Computed values

[vdW-DF-C09] orthorhombic ordered Si₀.₅Ge₀.₅ (space group No. 59): computed widest gap in the density of states around E_F = 0.226 eV, computed electronic gap between occupied and empty levels = 0.226 eV [expt.: Si0.5Ge0.5 (alloy, amorphous): optical gap 1.43 eV (film, hydrogenated a-Si,Ge:H, about 50 at.% Ge, magnetron sputtered, Tauc plot)]